## a free-standing (111) film of 5 cation layers cut from cubic P-43m HfO2, with 4 H2O taken up on each face per 44 Å² cell
r2SCAN on r2SCAN+rVV10 geometries results
remark: not checked against measurements; the film left that phase as it relaxed, and what it became depends on the search; some molecules are loosely bound and turn easily; sensitive to the arrangement of H
magnitude of the difference between its faces' vacuum levels: 0.58 eV

## vacuum-separated ZrO$_2$ (001) slab containing 6 cation planes and constructed from the tetragonal structure (space group P42/nmc), reference cell for hkl: 3.6 × 3.6 × 5.2 Å, O → NH substitutions per face: 2 per 26 Å²
HSE06 on r2SCAN+rVV10 geometries results
remark: not checked against measurements; sensitive to the arrangement of H
magnitude of the difference between its faces' vacuum levels: 0.00 eV
change in ionisation energy from the bare film (from the bulk band edge, mean of both faces): -2.05 eV